Simulation summary

According to HSE, the Ca–C complex (Ca_Al–C_O) in alpha-aluminium oxide (charge 0, spin 1/2, about C1 symmetry, nucleus: O with 3 Al at 1.82 to 2.07 Å, 2.38 Å from the atom with the most spin) (remark: this charge is never the stable one) has a principal ¹⁷O hyperfine value (smallest in size) of -58.6 MHz, a principal ¹⁷O hyperfine value (middle in size) of -59.1 MHz, a principal ¹⁷O hyperfine value (largest in size) of -116 MHz and a core-polarization part of the isotropic ¹⁷O hyperfine coupling of 15.1 MHz.
At the RPBE level, ZrN (zirconium(III) nitride) [Fm-3m] ([111] tensile deformation with full transverse and shear relaxation) shows a true tensile stress (at 1% tensile strain) of 2.99 GPa, a true tensile stress (at 2.5% tensile strain) of 7.46 GPa, a true tensile stress (at 5% tensile strain) of 14.8 GPa, a true tensile stress (at 7.5% tensile strain) of 22.1 GPa, a true tensile stress (at 10% tensile strain) of 29.3 GPa and a true tensile stress (at 12.5% tensile strain) of 36.1 GPa.
At the GGA-PBEsol level, the band of the rock of GeH3 bonded to Ge (mixed with the rock of GeH3 bonded to Si; 2 modes per cell) at the reacting site after the step Ge2H6(g) → GeH3* + GeH3* (at the two atoms of one dimer (bare Si and bare Ge)) on Si(001)-(2×1) slab with the remaining surface sites passivated by hydrogen (A_cell = 2.4 nm²) (remark: not checked against measurements; the product may have lower forms; rough, from few k-points) shows an infrared intensity (per cell, summed over both in-plane directions) of 11 km/mol.
At the rev-vdW-DF2 level, Zr_ad on free-standing ML h-BN (remark: the conduction band edge is a weakly bound state; such values missed their lab check) shows a transition level below conduction band (+2/+1) of 5.98 eV and a transition level below conduction band (+1/0) of 2.67 eV.
At the r2SCAN on HSE06 geometries level, the Li–Sr complex (Li_i–Sr_Hf) in monoclinic hafnium dioxide (charge 0, spin 1/2, about C1 symmetry, nucleus: O with 3 Hf at 2.03 to 2.13 Å, 2.77 Å from the atom with the most spin) (remark: this charge is never the stable one) shows a net spin on the atom (in its Voronoi cell) of 0.023 electrons.
At the rev-vdW-DF2 level, the band of the Mo-O stretch of O bonded to Mo and two Ti (mixed with the symmetric Mo-O stretch of O bonded to Mo and Ti; one mode per cell) at the reacting site after the step MoO2Cl* → MoO2* + Cl* (earlier: MoO2Cl2 dissociates at its bond to Cl) on bare anatase-TiO2(101) (A_cell = 1.2 nm²) (remark: such values missed their lab check in r2SCAN+rVV10; the product may have lower forms; less sure, as it couples to atoms that were held) shows a harmonic wavenumber of 692 cm-1.
At the r2SCAN with HSE06 band edges level, Pt on the Al site (Pt_Al) in ordered Ga0.75Al0.25P [P-43m] (chemically ordered alloy, growth conditions giving the lowest formation energy, Δμ(Pt) = -1.29 eV, Δμ(Al) = -0.95 eV with respect to elemental Pt and Al) (remark: not checked against measurements) shows a formation energy with Fermi level at valence band top (charge +2) of 1.87 eV, a formation energy with Fermi level at valence band top (charge +1) of 1.95 eV, a formation energy with Fermi level at valence band top (charge -2) of 5.41 eV and a formation energy with Fermi level at valence band top (charge -3) of 7.59 eV.
At the HSE06-D3(BJ)//r2SCAN+rVV10 level, the etch step *Y + *OH + HF(g) + H2O(g) → *Y-F + H2O(g) + H2O(g) (HF turning OH into H2O, with H2O as the proton's relay) on hydroxylated bixbyite Y2O3(111), with 3.1 bridging OH per nm² (1.94 nm² cell) (remark: not checked against measurements; a lower path may exist) shows an activation barrier (from the adsorbed state) of 0.51 eV, a transition-state energy (relative to the separated reactants) of -1.02 eV and a reverse barrier (from the adsorbed products) of 1.44 eV.
According to r²SCAN, an interstitial Mg atom (Mg_i) in quartz-type germanium oxide (most stable configuration on the diffusion path) (remark: a rival form or path lies close; not checked against measurements) has a lowest principal value of the elastic dipole (positive if it expands the crystal) (charge +2, Fermi level at the valence band top) of -2.0 eV, a middle principal value of the elastic dipole (positive if it expands the crystal) (charge +2, Fermi level at the valence band top) of 2.4 eV and a highest principal value of the elastic dipole (positive if it expands the crystal) (charge +2, Fermi level at the valence band top) of 3.1 eV.
At the optB88-vdW//rev-vdW-DF2 level, PF3 on the Si-terminated (110) surface of Mo5Si3 (remark: the same calculation in rev-vdW-DF2 missed its lab check) shows an adsorption energy (negative if bound) of -1.23 eV and a formation energy (against HF(g), PH3(g) and H2(g)) of -2.77 eV.
At the r²SCAN level, an In atom (with a share of the trapped electrons; neighbours O at 2.07, 2.19, 2.39, 2.43 and 2.49 Å; nearest metal Ga at 2.71 Å; 2.65 Å from the defect) at interstitial H (charge -1; as a hydroxyl; nearest metals Ga at 2.3 Å, Ga at 2.4 Å, In at 2.6 Å, In at 2.8 Å and Ga at 3.0 Å) in amorphous In-Ga mixed oxide with a molar In-to-Ga ratio of 2:1 (remark: such values missed their lab check, which had only other elements; a learned potential made the glass; it may ionize in a larger cell; metals trap two of the electrons, and in HSE06 such forms are almost never as stable as charge +1; includes a lasting rearrangement of the glass) shows a quadrupole coupling C_Q of ¹¹⁵In of -405 MHz and a field-gradient asymmetry η of 0.82.
At the r2SCAN+rVV10//rev-vdW-DF2 level, NH3(ad) on an Ir(211) slab preloaded with 1.6 acac ligands per nm² (1.82 nm² cell, acac: acetylacetonate) (remark: the same calculation in rev-vdW-DF2 missed its lab check on clean surfaces; the layer rearranges into a lower form than its reference; the search may have missed a lower arrangement of the layer; the clean surface's cell may differ in width) shows a change in adsorption energy from the clean surface (positive if weaker) of 0.01 eV.
At the r²SCAN level, CdS (cadmium(II) sulfide) [P6_3mc] (wurtzite-type, stretched along [0001] with transverse and shear stresses relaxed to zero) (remark: not checked against measurements) shows an engineering tensile strain at the peak stress of 16.9 %.
According to r²SCAN, an O atom (bonded to 1 In and 3 Zn at 1.88 to 2.22 Å) in amorphous In-Zn oxide (In:Zn = 1:5) (defect-free, quenched sample 6) (remark: such values missed their lab check; a learned potential made the glass; the sign means little, as η is near 1) has a quadrupole coupling C_Q of ¹⁷O of 1.24 MHz and a field-gradient asymmetry η of 0.91.
At the RPBE ΔSCF on r2SCAN+rVV10 geometries level, an N atom (in H3NSi3; bonded to 3 Si, and to Pt of the surface) of reacted trisilylamine (split into H3NSi3 (on Pt) and 6 × H (on Pt)) on clean Pt(111) surface (adsorbate coverage of 0.94 per nm²) (remark: its lab check passed, but had no case like this; other products may be lower) shows a core-level N 1s binding energy (from the Fermi level, calibrated to one measured line) of 397.04 eV.
At the r²SCAN level, RuSi (ruthenium monosilicide) [Pm-3m] (biaxial tension, εxx = εyy, σzz = 0, z ⊥ (110)) (remark: run without spin, though a magnetic state lies lower at the highest stress; past the first instability in r2SCAN) shows a mean in-plane true stress (at 6% biaxial strain) of 19.5 GPa, a mean in-plane true stress (at 8% biaxial strain) of 22.8 GPa, a mean in-plane true stress (at 10% biaxial strain) of 24.7 GPa, a mean in-plane true stress (at 12% biaxial strain) of 25.5 GPa and a mean in-plane true stress (at 14% biaxial strain) of 24.9 GPa.
According to LAK with a full core hole on r2SCAN geometries, an O atom (neighbours Ga at 1.86 Å (which has 4 O), In at 2.08 Å (5 O), In at 2.17 Å (6 O)) in amorphous InGaZnO4 cooled from the melt at 3 K/ps (defect-free, melt-quenched sample 8, broadened by 1 eV, energy scale aligned to the experimental peak of ZnO) (remark: such values missed their lab check; a learned potential made the glass) has an onset of the O K-edge absorption (where the cross-section reaches 0.25 Mb) of 531.90 eV, a centroid of the O K-edge absorption (over 528 to 548 eV) of 538.29 eV, a peak energy of the O K-edge absorption (1st of 2 peaks) of 533.7 eV and a peak energy of the O K-edge absorption (2nd of 2 peaks) of 537.2 eV.
At the r²SCAN level, a Ga atom (bonded to 4 O; to 5 O without the defect; 3.37 Å from the defect) at an O vacancy with one H 2.9 Å away (charge -1; as H on metal; the missing O was bonded to 3 Ga; the metals nearest to the vacant site are Ga at 1.6 Å, Ga at 1.6 Å, Ga at 2.1 Å, Ga at 3.4 Å and Ga at 3.4 Å) in amorphous Ga-Zn mixed oxide with a molar Ga-to-Zn ratio of 5:1 (remark: such values missed their lab check; a learned potential made the glass; metals trap two of the electrons) shows a quadrupole coupling C_Q of ⁷¹Ga of 16.5 MHz and a field-gradient asymmetry η of 0.49.
According to r²SCAN, Cu substituting for Ru at the coincidence interface of RuAl(110) with Ti(0001) (one solute atom per 1.26 nm², matched at 10:18 surface cells, rotated by 5.3°, Ti strained by -2.2% and -4.2%) (remark: this method missed its lab check; an idealized interface, with no sites tried inside the Ti; the conductor would break within itself first) has a Rice-Wang change in the work of separation per solute atom (negative if embrittling) (solute on the RuAl fracture surface) of -0.61 eV and a change in the work of separation per area (solute on the RuAl fracture surface) of -0.08 J/m².
According to rev-vdW-DF2, subsurface interstitial N under the Al-terminated NiAl(100) surface (1.5 N atoms/nm², most stable site up to 2.15 Å deep) has a largest displacement of a host atom of 0.60 Å and a strain energy of the host lattice of 0.71 eV.
According to PBE0-D3(BJ)//ωB97X-D3(BJ), the gas-phase dissociation AlCl2(iPr-amd) → AlCl2 + iPr-amd (iPr-amd: N,N'-diisopropylacetamidinato) (remark: not checked against measurements) has a bond dissociation energy at 0 K of 5.30 eV.
At the r2SCAN+rVV10 level, the reaction Ge-Se + CH3OH → Ge-OCH3 + H-Se of one molecule with one Ge-Se bond in GeSe (amorphous) (for a representative 2.42 Å Ge–Se bond, attacked Ge coordinated by 3 Se and 1 Ge, leaving Se by 2 Ge, Ge–Se–Ge angle 93°) (remark: this method missed its lab check on reaction energies; a learned potential made the glass; other bonds change too) shows a free energy of reaction (each gas at 1 bar, 25 °C) of 2.20 eV, a free energy of reaction (each gas at 1 bar, 400 °C) of 2.87 eV and a free energy of reaction (each gas at 1 bar, 900 °C) of 3.71 eV.
According to r2SCAN ΔSCF on r2SCAN+rVV10 geometries, an O atom (in CH3O3Zn; bonded to O and Zn; accepting an H bond from O) of the adsorbed product of the step O-ZnMe* + O3 → O-Zn(OOOMe)* (earlier: ZnMe2 binds at O-H and loses Me as CH4) on α-cristobalite SiO2(101) with 4.9 single silanols per nm² (coverage 0.61 per nm²) (remark: its lab check passed, but had no case like this; the product may have lower forms) has an initial-state part of the O 1s shift (relative to the substrate's own line) of 0.54 eV.
According to r2SCAN ΔSCF on HSE06 geometries, an O atom (bonded to 1 Si at 1.58 Å and 1 In at 2.05 Å with an angle of 130°; 2.7 Å from the defect's centre; 1.7 Å into the amorphous SiO2 from the interface) at an O vacancy with added 2 F (charge 0; at the interface) in a stack of amorphous InGaZnO4 capped with amorphous SiO2 (model no. 2) (remark: atoms' shifts narrowly missed their lab check; one small model of the interface; includes this model's interface dipole) has a core-level O 1s binding-energy shift (relative to the mean line inside the amorphous InGaZnO4 without the defect) of -0.52 eV.
According to LAK on r2SCAN geometries, an O atom (bonded to 3 Ga; 3.42 Å from the defect) at an O vacancy holding one H (charge +1; as H on metal; the missing O was bonded to 3 Ga; nearest metals Ga at 2.0 Å, Ga at 2.0 Å, Ga at 2.2 Å, Ga at 3.1 Å and Ga at 3.3 Å) in a-Ga2O3 (remark: such values missed their lab check; a learned potential made the glass) has a quadrupole coupling C_Q of ¹⁷O of 4.65 MHz.
At the optB88-vdW//rev-vdW-DF2 level, CH3OH(ads) → CH2OH(ads) + H(ads) on Ru(0001) at a CO precoverage of 9.8 nm⁻² (lateral cell area: 1.02 nm²) (remark: the same calculation in rev-vdW-DF2 missed its lab check on clean surfaces' barriers) shows an activation barrier from the adsorbed reactant of 1.29 eV, a reverse activation barrier from the separately adsorbed products of 0.95 eV and an energy of the transition state less that on the clean surface, both relative to the gas of 0.19 eV.
According to RPBE on r2SCAN geometries, Be_i in amorphous Pd80Si20 (initially placed in the largest voids and relaxed, averaged over sites) (remark: not checked against measurements; a learned potential made the glass) has a solution energy (against bulk Be) of -0.71 eV and a solution energy at the easiest hop's saddle (against bulk Be) of -0.13 eV.
According to HSE, Zn on Sn's site next to a vacancy of O in rutile SnO2 [P42/mnm] (charge +1, spin 1/2, about Cs symmetry, nucleus: Sn with 6 O at 2.01 to 2.08 Å, 4.72 Å from the atom with the most spin) (remark: the isotropic part lacks core polarization) has a principal ¹¹⁹Sn hyperfine value (smallest in size) of 12.5 MHz, a principal ¹¹⁹Sn hyperfine value (middle in size) of 12.5 MHz and a principal ¹¹⁹Sn hyperfine value (largest in size) of 13.4 MHz.
According to r2SCAN+rVV10, interstitial O near the interface of amorphous HfO2 on monolayer WS2 (0.1 Å into the monolayer WS2 from interface 1, bonded to 1 S at charge 0, bonded to 1 H + 1 Hf at charge -2) (remark: one site in one model; a metastable level in HSE06; the same calculation in HSE06 missed its lab check) has a transition level above valence band of monolayer WS2 (0/-1) of 1.58 eV.
At the RPBE level, a silicon adatom on rhodium (111) (remark: the same calculation in r2SCAN+rVV10 missed its lab check on barriers) shows a hopping diffusion barrier in the easiest direction of 0.304 eV.
According to r2SCAN with HSE06 band edges, Ti on the Si site (Ti_Si) in alpha-trisilicon tetranitride (at the 6c position, 4 × N at ⟨d⟩ = 1.74 Å, under the growth limit most favourable to the dopant (Δμ_Ti = -2.87 eV, Δμ_Si = -1.6 eV, zero = pure element)) (remark: the defect may not keep this charge in a larger cell; an unsure finite-size correction; not checked against measurements) has a formation energy with Fermi level at valence band top (charge -4) of 23.45 eV.
At the r2SCAN ΔSCF level, an In atom (with a share of the trapped electrons; neighbours O at 2.13, 2.13 and 2.18 Å; nearest metal Ga at 2.60 Å; 2.73 Å from the defect) at interstitial H (charge -1; as a hydroxyl; nearest metals In at 2.7 Å, In at 2.7 Å, In at 2.7 Å, In at 2.8 Å and Ga at 3.1 Å) in amorphous 3:1:1 indium-gallium-zinc oxide (remark: not checked against measurements; a learned potential made the glass; metals trap two of the electrons, and in HSE06 such forms are almost never as stable as charge +1; includes a lasting rearrangement of the glass; without the cell's charged background, about 0.2 eV higher per unit of positive charge) shows a core-level In 3d binding-energy shift (relative to its element's mean in the defect-free film) of 0.15 eV.